* Ba2Al (I4/mmm), Pb substituting for Al, 1 in 9: HSE06 hybrid DFT density of states within about 0.4 eV of the Fermi energy 0.715 states/eV per atom
* Ca$_{4}$Ir$_{4}$O$_{13}$S (P1), near pair: HSE06 hybrid DFT density of states within about 0.4 eV of the Fermi energy 0.355 states/eV per atom